At the WC level, a nanosheet of BrLuO shows a VBM depth below vacuum of 7.1 eV.
At the r²SCAN level, LaO$_2$ (No. 2) shows an atomic volume of 16 Å^3/atom.